Computed values

With r²SCAN, we obtain for Sc on Mg's site in MgZnO2 in Pmc21 (an ordered alloy) a Sc–O nearest-neighbour bond length for charge +1 of 2.00 angstrom and a Sc off-site displacement, q = +1 of 0.04 angstrom.

Calculations on Cu replacing Zr (CuZr) in monoclinic zirconia in P21/c, #14 (charge +2, spin 3/2, about C1 symmetry, nucleus: Cu with 4 O at 1.80 to 1.84 Å, part of the defect, 1.84 Å from the atom with the most spin) with HSE (remark: a lower, rearranged state exists; the ground state is unsure) yield an atomic spin population (Voronoi partitioning) of 0.005 electrons, a local s-channel spin population (PAW-sphere projection) of -0.004 electrons, a PAW-sphere p spin population of the atom of -0.004 electrons and an integrated d spin density inside the atomic PAW sphere of 0.015 electrons.

With optB88-vdW//r2SCAN+rVV10, we obtain for the reaction Ru(chd)(CO)3 → C9H7O3Ru* + H* (by C-H scission, on the surface's metal atoms; Ru(chd)(CO)3 = tricarbonyl(1,3-cyclohexadiene)ruthenium) at a full inhibitor layer of pyridine (bound by pyridine → C5H4N* + ½ H2; 4.5 per nm²) on clean TiN(100) (1.78 nm² periodic slab model) (remark: not checked against measurements; from a constrained structure, not a true saddle) a transition-state energy relative to the separated reactants of 2.98 eV and a change in transition-state energy on inhibition, inhibited minus uninhibited, most favourable site on each surface of 3.15 eV.

With PBE0-D3(BJ)//ωB97X-D3(BJ), we obtain for bond scission in a free SnCl2(C2H4) molecule to form SnCl2 and C2H4 (remark: not checked against measurements) a ΔE_diss(0 K) of 0.38 eV.

With DD-r2SCAN, we obtain for the complex formed by a H interstitial and Ti replacing Al (H_i–Ti_Al) in aluminum nitride (most favourable atomic arrangement for each defect charge) (remark: not checked against measurements) a P_min (q = 0), lowest principal value of the elastic dipole tensor P_ij (P > 0 for expansion) of 6.7 eV, an intermediate principal elastic dipole component, charge 0 (sign convention: positive = expansive) of 7.8 eV and a largest principal value of the elastic dipole tensor in charge state 0 (positive for lattice expansion) of 8.4 eV.

Calculations on TlMo6S8 in R-3 (r2SCAN structure) with HSE06 + Boltzmann transport with a constant mean free path (remark: not checked against measurements) yield an orbital contribution to the transverse MR ratio (3-axis avg., B·λ = 100 T·nm) of 2.4 %, an orbital contribution to the transverse MR ratio (3-axis avg., B·λ = 1000 T·nm) of 62 %, a longitudinal orbital magnetoresistance Δρ/ρ at Bℓ = 100 T nm, averaged over three axes of 1.6 % and a longitudinal orbital magnetoresistance Δρ/ρ at Bℓ = 1000 T nm, averaged over three axes of 39 %.

Calculations on the etch step (*O)2ZrF2 + HF(g) + H2O(g) → (*O)ZrF3···*OH + H2O(g) (HF adding across the Zr-O back bond, with H2O as the proton's relay; once the site has reacted with 1 HF; Zr in place of the reacting Si atom; the site also has a dative bond to *OH) on α-cristobalite SiO2(101) at a single-silanol coverage of 4.9 groups/nm² (lateral cell size: 1.63 nm²) with rev-vdW-DF2//r2SCAN+rVV10 (remark: r2SCAN+rVV10 missed its lab check on barriers; the product is barely a minimum) yield a reverse activation barrier with respect to the adsorbed final state of 0.01 eV.

Calculations on an In atom (bonded to 5 O; 3.83 Å from the defect) at an O vacancy (charge +2; the missing O was bonded to 3 In; nearest metals In at 2.3 Å, In at 2.6 Å, In at 2.7 Å, Ga at 2.8 Å and Ga at 3.1 Å) in InGaZnO4 quenched into the amorphous state at 3 K ps⁻¹ with HSE06 on r2SCAN geometries (remark: such values missed their lab check, which had only other elements; a learned potential made the glass) yield a nuclear quadrupole interaction constant C_Q(¹¹⁵In) of 333 MHz.

With PBEsol on r2SCAN+rVV10 geometries, we obtain for SrTiO3 perovskite with 1 Mg on Ti sites and 1 oxygen vacancy per 4 f.u. (lowest-energy configuration found, zero stress, space group Pm, pseudocubic axes with a ≤ b ≤ c) (remark: not checked against measurements) a mean Z*_aa(Sr) of 2.45 e, a mean Sr BEC along b of 2.40 e, a ⟨Z*_cc⟩ of Sr of 2.62 e, a mean Z*_aa(Ti) of 6.13 e, a mean Ti BEC along b of 6.04 e and a ⟨Z*_cc⟩ of Ti of 5.55 e.

With r2SCAN+rVV10, we obtain for the WN(0001)/w-AlN(0001)/WN(0001) junction in short circuit with N termination of both electrodes (8 cation planes thick, NiAs-type WN strained to fit the film, abrupt single-domain model, at the interface that the polarization points toward) (remark: not checked against measurements; an electrode reconstructed) a surface density of contacts between the film's Al and the electrode's N of 12.0 per nm², a closest Al(film)···N(electrode) contact of 1.92 angstrom, an average Al(film)–N(electrode) contact distance of 2.01 angstrom, a surface density of contacts between the film's Al and the electrode's W of 10.3 per nm², a closest Al(film)···W(electrode) contact of 3.13 angstrom and an average Al(film)–W(electrode) contact distance of 3.24 angstrom.

Calculations on polar orthorhombic HfO2 (space group Pca2₁) (coherent (nucleation-free) switching with polar-spacer role reversal, (001) film, -2% biaxial strain) with HSE06 on r2SCAN+rVV10 geometries (remark: not checked against measurements) yield an energy barrier for polarization reversal of 81.9 meV per formula unit.

Calculations on Ru(cyclo[CH2CHCHCHCHCH])(C6H6) adsorbed on Ru(10-15) with optB88-vdW//rev-vdW-DF2 (remark: the same calculation in rev-vdW-DF2 missed its lab check) yield an E_form (ref. Ru(s), CH4(g), H2(g)) of 8.41 eV.

With r²SCAN, we obtain for N_O in amorphous In-Zn oxide (In:Zn = 5:1) (net charge 0, N-In bond distances: 2.10/2.16/2.18 Å) (remark: a learned potential made the glass) a q_Bader of that N of -1.10 e.

Calculations on the isolated neutral Al–Ni diatomic system (lowest electronic state found, relative to the separated-atom limit) with scalar-relativistic CCSD(T) (remark: not checked against measurements) yield a pair interaction energy at an interatomic distance of 1.2 Å of 18.89 eV, a pair interaction energy at an interatomic distance of 1.3 Å of 11.31 eV, a pair interaction energy at an interatomic distance of 1.4 Å of 6.548 eV, a pair interaction energy at an interatomic distance of 1.5 Å of 3.253 eV, a pair interaction energy at an interatomic distance of 1.6 Å of 1.162 eV and a pair interaction energy at an interatomic distance of 1.8 Å of -1.031 eV.

With transition-state theory on HSE06-D3(BJ)//r2SCAN+rVV10, we obtain for H2 adsorbed on amorphous MoO3 with 4.1 OH per nm² (a model of molybdenum's native oxide), carrying the product of Mo(CO)6 → Mo(CO)5* + CO (1.46 nm² periodic slab model) (remark: not checked against measurements; one patch of a glass that a learned potential made; the precursor's own reaction is doubtful) a log10 of the molecular desorption rate constant in s⁻¹ at 150 °C of 12.3, a log10 of the molecular desorption rate constant in s⁻¹ at 250 °C of 12.5, a log10 of the molecular desorption rate constant in s⁻¹ at 350 °C of 12.7 and a log10 of the molecular desorption rate constant in s⁻¹ at 450 °C of 12.7.

With r2SCAN ΔSCF, we obtain for an In atom (with a share of the trapped electrons; neighbours O at 2.07, 2.12, 2.15 and 2.21 Å; nearest metal Zn at 2.84 Å; 2.03 Å from the defect) at an O vacancy (charge 0; the missing O was bonded to 2 In and 2 Zn; nearest metals Zn at 1.6 Å, In at 2.0 Å, Zn at 2.2 Å, In at 2.6 Å and Zn at 2.7 Å) in amorphous In-Zn oxide (In:Zn = 1:3) (remark: not checked against measurements; a learned potential made the glass; it may ionize in a larger cell) a ΔE_B(In 3d) with respect to the pristine-film In average of -0.35 eV.

Calculations on an In atom (bonded to 6 O at 2.14 to 2.27 Å) in a-In–Ga–Zn–O with cation ratio In:Ga:Zn = 1:4:1 (quenched sample no. 1, free of defects) with HSE06 on r2SCAN geometries (remark: such values missed their lab check, which had only other elements; a learned potential made the glass) yield a nuclear quadrupole interaction constant C_Q(¹¹⁵In) of 98 MHz.

With r²SCAN, we obtain for an O atom (of a hydroxyl; neighbours Ga at 1.89 Å (which has 5 O), Ga at 1.96 Å (5 O); H at 0.980 Å; 0.98 Å from the defect) at interstitial H (charge -1; as a hydroxyl; nearest metals Ga at 2.4 Å, Ga at 2.4 Å, Ga at 2.5 Å, Ga at 2.8 Å and Ga at 3.2 Å) in am-Ga2O3 (remark: not checked against measurements; a learned potential made the glass; metals trap two of the electrons, and in HSE06 such forms are almost never as stable as charge +1; includes a lasting rearrangement of the glass; without the cell's charged background, about 0.2 eV higher per unit of positive charge; with the core hole its sign may differ) an initial-state O 1s binding energy relative to the average for oxygen in the defect-free film of 0.29 eV and a change in the atom's initial-state O 1s binding energy on introducing the defect of 0.82 eV.

With r²SCAN, we obtain for cubic ceria in Fm-3m, #225 (fluorite, sheared on the (111) plane in the [11-2] direction, all other stresses relaxed to zero) (remark: past the first instability in r2SCAN) a ΔV/V_0 at shear strain γ = 21% of 2.7 %, a ΔV/V_0 at shear strain γ = 24.5% of 3.7 %, a ΔV/V_0 at shear strain γ = 28% of 5.0 %, a ΔV/V_0 at shear strain γ = 31.5% of 6.8 % and a ΔV/V_0 at shear strain γ = 35% of 10.0 %.

With B2GP-PLYP-D3(BJ)//ωB97X-D3(BJ), we obtain for bond scission in a free Si(NH2)3 molecule to form Si(NH2)2 and NH2 (remark: not checked against measurements) a ΔE_diss(0 K) of 2.40 eV.

With optB88-vdW, we obtain for MoF6 adsorbate on a clean TiSi2(001) substrate (C54 phase) (associative (non-dissociative) adsorption at 0.64 nm⁻²) (remark: partly dissociated, with a bond stretched by over 18%; the thin slab distorts; the surface is metastable, as it has a lower form; at best metastable, as a reacted form is lower in r2SCAN+rVV10; a bond of the surface opens) a d_min(F_ads-Ti_surf) of 1.95 angstrom.

Calculations on the gas-phase reaction [ZrPh4]2 → 2 ZrPh4 with PBE0-D3(BJ) (remark: not checked against measurements) yield an enthalpy change of dissociation at 298 K of 89.1 kJ/mol and a ΔS_rxn at 298 K and 1 bar of 269 J/(mol K).

With PBE0-D3(BJ)//ωB97X-D3(BJ), we obtain for the gas-phase dissociative electron attachment e⁻ + V(SH)2 → V(SH)⁻ + SH (remark: not checked against measurements) a minimum energy thermochemically required for the reaction at 0 K of 2.54 eV.

Calculations on the electron-induced dipolar dissociation of gaseous ReO2 into O⁻ and ReO⁺ with PBE0-D3(BJ)//ωB97X-D3(BJ) (remark: not checked against measurements; a ground state's spin is unsure) yield a minimum energy thermochemically required for the reaction at 0 K of 13.74 eV.